With r2SCAN+rVV10//rev-vdW-DF2, we obtain for the decomposition of surface-bound BH₃ to surface-bound BH₂ and H on Rh(111) with 4.0 coadsorbed Cl atoms per nm² (surface cell area 1.01 nm²) (remark: the same calculation in rev-vdW-DF2 missed its lab check on clean surfaces' barriers; the slab's lower magnetic state isn't used) an ETS − EIS, with the adsorbed reactant as initial state of 0.15 eV, an ETS − E(separately adsorbed products) of 0.18 eV and a transition-state destabilization relative to the clean surface, both energies referenced to the gas (positive = less stable) of 0.39 eV.